Computed values

According to HSE06 on r²SCAN geometries, an O atom (bonded to 3 In and 1 Ga at 1.86 to 2.29 Å) in amorphous InGaZnO4 of low density (5.53 g/cm³) (defect-free, quenched sample 1) (remark: such values missed their lab check; a learned potential made the glass) has a ¹⁷O quadrupolar coupling constant C_Q of -2.68 MHz.